Computed values

Ba3Ag8Ga3 [P-1]
functional: PBEsol
average DOS within approximately ±0.4 eV of the Fermi level: 0.484 states/eV per atom

HgEu [Pm-3m], neutral vacancy on the mercury sublattice, 32-atom host supercell
functional: PBEsol
remark: doubtful
average DOS within approximately ±0.4 eV of the Fermi level: 3.143 states/eV per atom

Ga2In4P5As [Cm], neutral vacancy on the phosphorus sublattice (site 3 of 5), pure-element reservoirs, 36-atom supercell
functional: MACE-MPA-0+D3(BJ) (machine-learned potential)
defect formation energy: 1.44 eV

CsH4AlO2F4 [C2/c], neutral vacancy on the hydrogen sublattice (site 2 of 2), 24-atom host supercell
functional: HSE06
remark: doubtful: differences from other cells or methods may come from unequal k-meshes, smearings or other settings
maximum atom-resolved spin moment: 0.430 μ_B

ZnCu2O4 [Fd-3m]
functional: HSE06
magnetic moment per atom: 0.57 μ_B/atom

Al2BP3 [Imm2], (100) face, slab thickness = 7.2 Å
functional: r2SCAN+D3(BJ)
ionization potential: 5.75 eV

Zr2HfS3Se3 [Cm], sheet, 2-layer-thick film
functional: r2SCAN+D3(BJ)
mean distance to the closest neighbouring atom: 2.590 Å
thickness excluding van der Waals radii: 9.067 Å
average interlayer spacing: 6.052 Å

Ni9TiZrY [R3m]
functional: N12
cell volume per atom: 12.9 Å^3/atom

Al4Ti2Sc [I4/mmm], neutral vacancy on the titanium sublattice, 28-atom host supercell
functional: HSE06
average DOS within approximately ±0.4 eV of the Fermi level: 0.597 states/eV per atom

Ga2In3As2Sb3 [C2], selenium atom occupying an arsenic lattice site (next to 4 In), site fraction 1/6
functional: SCAN+rVV10
remark: doubtful: it includes the strain energy of another functional's geometry
energy of substitution: -0.04 eV

GaRh3, (111) film, thickness t ≈ 13 Å
functional: HSE06
average DOS within approximately ±0.2 eV of the Fermi level: 0.647 states/eV per atom

CuH3NCl [I213], neutral vacancy on the hydrogen sublattice, 48-atom host supercell
functional: PBEsol
net μ_spin per cell: 1 μ_B
maximum atom-resolved spin moment: 0.352 μ_B

Sr2Pt2Pd2P3 [I-4m2], (100) surface, 4.2 Å film
functional: r2SCAN+D3(BJ)-ATM
average DOS within approximately ±0.2 eV of the Fermi level: 0.547 states/eV per atom

CuPd7P2 [I4/mmm], (100) face, slab thickness = 7.8 Å
functional: HSE06
remark: doubtful: it includes the strain energy of another functional's geometry
surface energy: 1.17 J/m^2

Ni2PtRu3 [Pmma], (100) face, slab thickness = 5.6 Å
functional: HSE06
theoretical energy band gap: 0.00 eV

CrV2Ti [P4/mmm]
functional: r2SCAN
average DOS within approximately ±0.2 eV of the Fermi level: 1.490 states/eV per atom
average electron speed at the Fermi level: 2.931 10⁵ m/s

CuAu6V [Pmmm], platinum atom occupying a copper lattice site, site fraction 1/4
functional: r2SCAN
net μ_spin per cell: 0.000 μ_B
maximum atom-resolved spin moment: 2.759 μ_B

ScTeSe [Cmcm]
functional: rMS-RPBEl
remark: doubtful: it includes the strain energy of another functional's geometry
heat of formation: -1.24 eV per atom

Ni3Sr2 [Cmce], (110) face, slab thickness = 6.7 Å
functional: rev-vdW-DF2
remark: doubtful: it includes the strain energy of another functional's geometry
surface energy: 1.06 J/m^2

inverse Heusler CoFe2Ge
functional: PBEsol
elastic stiffness c44: 137.9 GPa
maximum atom-resolved spin moment: 2.663 μ_B
isotropic Poisson ratio (VRH): 0.329

Pd4La3Ca3 [C2], platinum atom occupying a palladium lattice site (site 1 of 3), site fraction 1/12
functional: AM05
remark: doubtful: it includes the strain energy of another functional's geometry
energy of substitution: -0.58 eV

SnRu2Mg2, (100) film, about 10 Å thick, orientation given in the ordered crystal's axes, with cadmium in place of the outermost magnesium
functional: r2SCAN
remark: doubtful: the cells may be in different spin or electronic states, so their differences needn't come from the stated change
work function: 4.11 eV

HfTl2Cl4Br2 [C2/m]
functional: PET-OMat-S (machine-learned potential)
heat of formation: -1.62 eV per atom

Cu2CdSiS4 [Pmn21], Nb substituting for Cd, 1 in 4
functional: BEEF-vdW
net μ_spin per cell: 0.997 μ_B
maximum atom-resolved spin moment: 0.709 μ_B